O5Tl4W [I4]
functional: HSE06
energy of formation: -1.24 eV/atom

In4PdSc5 [P4/mmm]
functional: r2SCAN+SOC
remark: doubtful: it includes the strain energy of another functional's geometry
energy of formation: -0.63 eV/atom

Ag2GeMgSe4 [P1]
functional: BLYP
remark: doubtful: it includes the strain energy of another functional's geometry
energy of formation: -0.49 eV/atom

Zr3Nb3Ir2 [Pmm2]
functional: r2SCAN-L
energy of formation: -0.43 eV/atom